Crystal, Space group, Method, Remark, Mixing energy relative to LiAlS2 and LiGaS2 in the R3m structure [meV atom⁻¹]
Li3Al2GaS6, Cm, LDA, -, 0.564
monoclinic Li3AlGa2S6, Cm, RPA@r²SCAN, doubtful: it includes the strain energy of another functional's geometry, 3.380